[r²SCAN] BaHg2Pb2 [I4/mmm]: highest Γ-point phonon frequency without LO–TO splitting = 123 1/cm, min. optical phonon freq. = 15 1/cm, frequency of Ba vibrating in phase with its periodic images = 51 1/cm
[r²SCAN] Sc4Rh7Ge6 [Im-3m, No. 229]: highest Γ-point phonon frequency without LO–TO splitting = 276 1/cm, min. optical phonon freq. = 74 1/cm, frequency of Sc vibrating in phase with its periodic images = 186 1/cm
[r²SCAN] CaHgO2 [R-3m]: highest Γ-point phonon frequency without LO–TO splitting = 667 1/cm, dominant Raman peak position (120–400 cm⁻¹ window) = 249 1/cm, dS/dΩ of the strongest Raman line within 120–400 cm⁻¹ = 228.6 10⁻⁹ per cm and steradian, total Raman efficiency S_tot in the 120–400 cm⁻¹ window without LO lines = 228.6 10⁻⁹ per cm and steradian, area of the most intense Raman band in the 120–400 cm⁻¹ range as a percentage of the full-spectrum area = 22 %
[r2SCAN+rVV10] XeO2F2 [Cmcm, No. 63]: highest Γ-point phonon frequency without LO–TO splitting = 872 1/cm, dominant Raman peak position (120–400 cm⁻¹ window) = 303 1/cm, dS/dΩ of the strongest Raman line within 120–400 cm⁻¹ = 41.6 10⁻⁹ per cm and steradian, total Raman efficiency S_tot in the 120–400 cm⁻¹ window without LO lines = 117.7 10⁻⁹ per cm and steradian, area of the most intense Raman band in the 120–400 cm⁻¹ range as a percentage of the full-spectrum area = 2 %
[r²SCAN] YRh5 [P6/mmm, No. 191]: highest Γ-point phonon frequency without LO–TO splitting = 272 1/cm, min. optical phonon freq. = -37 1/cm
[r2SCAN+rVV10] KCu4As2 [R-3m, No. 166]: highest Γ-point phonon frequency without LO–TO splitting = 231 1/cm, min. optical phonon freq. = 59 1/cm, frequency of K vibrating in phase with its periodic images = 115 1/cm
[r²SCAN] Li2WO4-IV [C2/c]: highest Γ-point phonon frequency without LO–TO splitting = 897 1/cm, dominant Raman peak position (700–1400 cm⁻¹ window) = 897 1/cm, dS/dΩ of the strongest Raman line within 700–1400 cm⁻¹ = 361.6 10⁻⁹ per cm and steradian, total Raman efficiency S_tot in the 700–1400 cm⁻¹ window without LO lines = 406.1 10⁻⁹ per cm and steradian, area of the most intense Raman band in the 700–1400 cm⁻¹ range as a percentage of the full-spectrum area = 33 %
[r2SCAN+rVV10] CaMg2Bi2 [P-3m1, No. 164]: highest Γ-point phonon frequency without LO–TO splitting = 242 1/cm, Raman shift of the most intense peak = 88 1/cm, differential Raman cross-section per unit volume of the most intense peak above 50 cm⁻¹ = 3671.6 10⁻⁹ per cm and steradian, total Raman efficiency S_tot for shifts above 50 cm⁻¹ without LO lines = 6468.9 10⁻⁹ per cm and steradian, integrated intensity of the dominant Raman line normalised to the sum over all lines above 50 cm⁻¹ (LO lines excluded) = 57 %
[r²SCAN] Y2ScGa6 [P6/mmm, No. 191]: highest Γ-point phonon frequency without LO–TO splitting = 298 1/cm, min. optical phonon freq. = 32 1/cm, frequency of Sc vibrating in phase with its periodic images = 142 1/cm
[r²SCAN] TiMoSi4 [F222, No. 22]: highest Γ-point phonon frequency without LO–TO splitting = 456 1/cm, min. optical phonon freq. = 198 1/cm, root-mean-square vibrational frequency = 295 1/cm
[r²SCAN] NaYCu2As2 [P-3m1]: highest Γ-point phonon frequency without LO–TO splitting = 237 1/cm, min. optical phonon freq. = 87 1/cm, frequency of Na vibrating in phase with its periodic images = 139 1/cm
[r²SCAN] YCuZn2O4 [P-3m1, No. 164]: highest Γ-point phonon frequency without LO–TO splitting = 669 1/cm, Raman shift of the most intense peak = 58 1/cm, differential Raman cross-section per unit volume of the most intense peak above 50 cm⁻¹ = 180.0 10⁻⁹ per cm and steradian, total Raman efficiency S_tot for shifts above 50 cm⁻¹ without LO lines = 370.2 10⁻⁹ per cm and steradian, integrated intensity of the dominant Raman line normalised to the sum over all lines above 50 cm⁻¹ (LO lines excluded) = 49 %